- Al2InGaO6 (No. 187): MACE-MPA-0 (machine-learned potential) V/N 11 A^3/atom
- TiNiAl (Amm2), +3% uniaxial strain along [010], other dimensions held: MEAM (force field) strain energy per atom 8.446 meV atom⁻¹, uniaxial stress (+ tensile, − compressive) 6.285 GPa
- SrAl2Si2 (No. 164), under an applied pressure of 1 GPa: TPSS V/N 22 A^3/atom
- CuBiO2 (No. 71), -2.25% (010) biaxial strain: PBEsol hole conductivity effective mass (directional harmonic mean) 1.270 mₑ, strain energy per atom 10.44 meV atom⁻¹, mean in-plane stress σ_∥ (positive = tensile) -4.442 GPa
- double perovskite Cs2AgInF6 (No. 225): r2SCAN crystallographic density D_x 5.385 g/cm^3, average nearest-neighbor distance ⟨d_NN⟩ 2.349 Å, lattice constant a 9.058 Å, mean bond length between the F site and its 2 nearest neighbours 2.264 Å
- SrPbPI, sheet: PBEsol (remark: doubtful) ionization potential 6.1 eV
- K4Li2AsP (No. 38), -3% (001) biaxial strain: PET-OMAD-S+D3(BJ) (machine-learned potential) V/N 25 A^3/atom
- NiCuAl (No. 8), +2.4% [001] uniaxial strain: PBE V/N 12 A^3/atom
- FePd3 (Pm-3m), on the lattice of FeNi3: PBEsol average nearest-neighbor distance ⟨d_NN⟩ 2.465 Å, mean bond length between the Pd site and its 12 nearest neighbours 2.465 Å
- BaCu3O4 (No. 65), +3% (001) biaxial strain: LDA (remark: doubtful) strain energy per atom 27.98 meV atom⁻¹
- MgCdZn2O4 (No. 156), P3m1 site ordering, fraction of unlike pairs = 20%: PBEsol energy difference ΔE with respect to the P3m1 arrangement having 40% dissimilar-atom pairs 0.026 meV atom⁻¹
- NbWMo2S8 (Pmm2): GFN1-xTB (tight binding) (remark: doubtful: it relaxed to a cell whose proportions differ from the given one's by over 8%) DOS within ~0.4 eV of E_F 0.293 states/eV per atom, arithmetic mean of the Voigt and Reuss shear moduli 23.74 GPa, VRH-averaged elastic modulus E 62.11 GPa, ν (Hill average) 0.308
- In2AlN3 (No. 164): PET-OMat-S (machine-learned potential) single-crystal elastic constant C44 100.7 GPa
- Fe (No. 225): PBEsol (remark: doubtful) DOS within ~0.2 eV of E_F 1.631 states/eV per atom, ⟨v_F⟩ 3.747 10⁵ m/s, arithmetic mean of the Voigt and Reuss shear moduli 189.4 GPa, VRH-averaged elastic modulus E 474.6 GPa, single-crystal elastic constant C11 471.9 GPa, single-crystal elastic constant C12 243.6 GPa [expt.: Fe (Im-3m): shear modulus 81 GPa (industrial pure iron), Young's modulus 210 GPa (welded)]
- CrW3N4 (No. 166): PBE (remark: doubtful) formation energy per atom 0.0 eV atom⁻¹
- MnCuHg2 (P4/mmm): PBE DOS within ~0.2 eV of E_F 0.600 states/eV per atom, spin polarization near E_F -50.02 %, maximum local spin moment 3.817 μ_B